Compound  Symmetry  Method  Result
ScCu<sub>4</sub>Ag  F-43m  r2SCAN  mean Bader basin volume (Sc) 10.8 Å³; mean Bader basin volume (Cu) 13.4 Å³; mean Bader basin volume (Ag) 18.6 Å³
KTeO2F  P21/c  r2SCAN  mean Bader basin volume (K) 19.9 Å³; mean Bader basin volume (Te) 19.7 Å³; mean Bader basin volume (O) 17.3 Å³; mean Bader basin volume (F) 16.6 Å³
NiAuSe2  R-3m  r2SCAN  mean Bader basin volume (Ni) 10.6 Å³; mean Bader basin volume (Au) 27.1 Å³; mean Bader basin volume (Se) 22.1 Å³
ScMgNiRu  F-43m  r2SCAN  mean Bader basin volume (Sc) 10.2 Å³; mean Bader basin volume (Mg) 5.3 Å³; mean Bader basin volume (Ni) 19.2 Å³; mean Bader basin volume (Ru) 25.6 Å³
VH2P3O10  P21/c  r²SCAN+U  mean Bader basin volume (V) 7.9 Å³; mean Bader basin volume (H) 1.6 Å³; mean Bader basin volume (P) 2.8 Å³; mean Bader basin volume (O) 16.3 Å³
NbPd<sub>6</sub>Zn  P4/mmm  r2SCAN  mean Bader basin volume (Nb) 12.4 Å³; mean Bader basin volume (Pd) 15.9 Å³; mean Bader basin volume (Zn) 11.7 Å³
LaAu<sub>2</sub>Sn<sub>3</sub>  C2/m  r2SCAN  mean Bader basin volume (La) 22.8 Å³; mean Bader basin volume (Au) 26.7 Å³; mean Bader basin volume (Sn) 25.2 Å³
Cs<sub>2</sub>CeW<sub>3</sub>O<sub>12</sub>  R-3m  r2SCAN  mean Bader basin volume (Cs) 38.1 Å³; mean Bader basin volume (Ce) 15.8 Å³; mean Bader basin volume (W) 8.6 Å³; mean Bader basin volume (O) 15.1 Å³
ScCo<sub>6</sub>Ge<sub>6</sub>  Imm2  r2SCAN  mean Bader basin volume (Sc) 10.3 Å³; mean Bader basin volume (Co) 11.4 Å³; mean Bader basin volume (Ge) 14.7 Å³
NaScGeTe<sub>3</sub>  P2<sub>1</sub>/m  r²SCAN+rVV10  mean Bader basin volume (Na) 10.8 Å³; mean Bader basin volume (Sc) 11.8 Å³; mean Bader basin volume (Ge) 21.0 Å³; mean Bader basin volume (Te) 44.5 Å³
C<sub>2</sub>H<sub>12</sub>ClNNa<sub>2</sub>O<sub>8</sub>P<sub>2</sub>  P2<sub>1</sub>/m  r²SCAN+rVV10  mean Bader basin volume (Na) 8.3 Å³; mean Bader basin volume (C) 9.5 Å³; mean Bader basin volume (P) 3.5 Å³; mean Bader basin volume (O) 17.6 Å³; mean Bader basin volume (N) 12.1 Å³; mean Bader basin volume (H) 3.1 Å³
UMnB4  Pbam  r2SCAN  mean Bader basin volume (U) 16.5 Å³; mean Bader basin volume (Mn) 9.5 Å³; mean Bader basin volume (B) 8.0 Å³